Computed values

rVV10 gives Nb₂O₂I₃Br (No. 1) a conduction-band effective mass of 0.88 m₀.